Task: estimate the LDA result for the intermetallic PdCu2 (001) surface in I4/mmm, #139 (13.4 Å thick film).
Answer: electronic DOS in a window of about ±0.2 eV centered on the Fermi energy 0.322 states/eV per atom